Computed values

A neutral Ta-site vacancy (15-fold site) in Ta4V3 (space group P6/mmm) (calculated in a cell of 28 atoms) was studied in HSE, where its density of states N(E) averaged over approximately EF ± 0.4 eV equals 0.731 states/eV per atom. Mo3ReS4Se4 (space group Pmm2) was studied in HSE06+D3(BJ), where its density of states N(E) averaged over approximately EF ± 0.4 eV equals 0.177 states/eV per atom. Pb-site Sn (8-fold site) in Th5Pb4 (space group P63/mcm) (1 of 16 replaced) was studied in SCAN+rVV10, where its density of states N(E) averaged over approximately EF ± 0.4 eV equals 0.781 states/eV per atom. Ga-site Pb in Ti3Ga2O (space group P4132) (1 of 8 replaced) was studied in OFR2, where its density of states N(E) averaged over approximately EF ± 0.4 eV equals 0.419 states/eV per atom. Zn substituting for Ni in LaNi2Al5 (space group Immm) (1 in 8) was studied in vdW-DF3-opt2, where its density of states N(E) averaged over approximately EF ± 0.4 eV equals 0.342 states/eV per atom. A neutral Sb-site vacancy (site 1 of 3) in Y6AsSb5 (space group C2/m) (calculated in a cell of 36 atoms) was studied in LDA, where its density of states N(E) averaged over approximately EF ± 0.4 eV equals 0.257 states/eV per atom. Within GGA-PBEsol, a neutral Ni-on-Cr antisite in Cr2Ir9Ni (space group P4/mmm) (48-atom cell) is found to have a density of states N(E) averaged over approximately EF ± 0.4 eV of 0.973 states/eV per atom, a spin polarisation in the vicinity of the Fermi level of 5.64 %, a total magnetic moment per cell of 1.701 Bohr magnetons and a largest local spin magnetic moment μ_spin of 0.979 Bohr magnetons. Pt6Ni5Si (space group Cmmm) was studied in r2SCAN+rVV10, where its density of states N(E) averaged over approximately EF ± 0.4 eV equals 0.923 states/eV per atom, its spin polarisation in the vicinity of the Fermi level equals -58.61 % and its largest local spin magnetic moment μ_spin equals 0.926 Bohr magnetons. Zr3Ti2TaN6 (space group C2/m) was studied in r²SCAN, where its density of states N(E) averaged over approximately EF ± 0.4 eV equals 0.394 states/eV per atom. Ba2SrIn (space group I-4) was studied in rev-vdW-DF2, where its density of states N(E) averaged over approximately EF ± 0.4 eV equals 1.265 states/eV per atom. ZrTaAu8 (space group Cmmm) was studied in GGA-PBEsol (remark: doubtful: it relaxed to a cell whose proportions differ from the given one's by over 8%), where its density of states N(E) averaged over approximately EF ± 0.4 eV equals 0.513 states/eV per atom, its highest zone-center phonon frequency of the computed cell equals 218.6 cm⁻¹ and its mixing enthalpy with respect to I4/mmm TaAu4 and I4/mmm ZrAu4 equals 62.39 meV atom⁻¹. Within optB88-vdW, TiPt3Se8 (space group P-3m1) (remark: doubtful: the average over energy may be far from the value at the Fermi level itself, and can even change the other way) is found to have a density of states N(E) averaged over approximately EF ± 0.4 eV of 0.273 states/eV per atom.